DFT results

Li$_3$Cd (Fm-3m) by PET-OMat-S (machine-learned potential) -> volume per atom 18.3 Å3/atom
CaPt$_2$Al$_9$ (P6/mmm) by MACE-MPA-0 (machine-learned potential) -> volume per atom 18.8 Å3/atom